First-principles data

compound & space group & theory & remark & E_f [eV atom⁻¹] & measured \\
\hline
MnSn2 & I4/mcm & MACE-MPA-0 (machine-learned potential) & - & 0.0 & formation enthalpy = -27.4 kJ/mol (tetragonal, 298 K) \\
Al1 Fe1 Sn1 & #107 & DFT-LDA & doubtful: it includes the strain energy of another functional's geometry & 0.0 & - \\
Cs1 Hg1 N3 O6 & #146 & DFT-LDA & doubtful: it includes the strain energy of another functional's geometry & -0.9 & - \\
Al2 As3 In1 & #9 & r²SCAN & - & -0.5 & - \\
ZnSnSb2 & I-42d & r2SCAN+SOC & doubtful: it includes the strain energy of another functional's geometry & -0.1 & - \\
As1 C2 Ge1 Mn4 & #187 & vdW-DF2 & - & 0.0 & - \\
Ag3 Au3 In5 Sn1 & #156 & N12 & - & 0.0 & - \\
Si5C2Ge3 & R3m & PET-OMAD-S (machine-learned potential) & - & 0.3 & - \\
TlAgCdS2 & P2/c & MS2 & doubtful: it includes the strain energy of another functional's geometry & -0.3 & - \\
Al1 Co7 Fe1 Ta3 & #156 & SOGGA & - & -0.3 & - \\
Ge5 Te7 & #12 & r²SCAN & - & 0.0 & - \\
Ag3 C6 Hg1 K1 N6 & #149 & HSE & - & 0.3 & - \\